DFT results

r²SCAN gives ilmenite-type ZnGeO3 (#148) (temperature: 300, carriers: electrons, doping: 19) an AMSET electron mobility along the second-best axis at room temperature of 225 cm²/(V s), a fraction of electron scattering due to polar phonons in the pure crystal at room temperature of 95 %, an electron POP scattering rate at room temperature (undoped crystal) of 29.0 per ps, an electron mobility at n = 10¹⁹ cm⁻³ and 300 K (AMSET) of 168 cm²/(V s), an electrical conductivity at an electron concentration of 10¹⁹ cm⁻³ and 300 K (AMSET) of 268 S/cm and a (S²σ)_max along the best-performing axis (n-type, T = 300 K, AMSET) of 3.3 μW/(cm K²).
r²SCAN gives Nd2O2(O2) (#12) (temperature: 300, carriers: electrons, doping: 19) an AMSET electron mobility along the second-best axis at room temperature of 27 cm²/(V s), a fraction of electron scattering due to polar phonons in the pure crystal at room temperature of 98 %, an electron POP scattering rate at room temperature (undoped crystal) of 77.0 per ps, an electron mobility at n = 10¹⁹ cm⁻³ and 300 K (AMSET) of 25 cm²/(V s), an electrical conductivity at an electron concentration of 10¹⁹ cm⁻³ and 300 K (AMSET) of 41 S/cm and a (S²σ)_max along the best-performing axis (n-type, T = 300 K, AMSET) of 24.4 μW/(cm K²).